* W3V2Ta [Cmmm], ε_[100] = +1.5%, uniaxial: r2SCAN theoretical electronic band gap 0.00 eV
* Zr3N2 [R3m]: PBEsol ΔE_f -1.54 eV/atom